DFT results

Task: estimate the r2SCAN on HSE06 geometries result for a complex of magnesium on the aluminum site and a vacant aluminum site in AlN (charge -1, spin 3/2, about Cs symmetry, nucleus: Al with 4 N at 1.87 to 1.89 Å, 3.74 Å from the atom with the most spin, mean of 2 alike) (remark: the isotropic part lacks core polarization).
Answer: ²⁷Al isotropic hyperfine coupling constant -8.89 MHz and axial part b of the aluminum-27 hyperfine interaction (A∥ = A_iso + 2b) 0.29 MHz

Task: estimate the DD-PBE0 on HSE06 geometries result for a complex of nitrogen on the oxygen site and nitrogen on the oxygen site in theta-Al2O3 (charge +1, spin 1/2, on the O site with 3 Al at a mean 1.79 Å and the O site with 3 Al at a mean 1.79 Å, about C2h symmetry, nucleus: Al with 4 O at 1.75 to 1.80 Å, 4.56 Å from the atom with the most spin, mean of 4 alike) (remark: this charge is never the stable one; the isotropic part lacks core polarization).
Answer: ²⁷Al isotropic hyperfine coupling constant 1.30 MHz and axial part b of the aluminum-27 hyperfine interaction (A∥ = A_iso + 2b) 0.32 MHz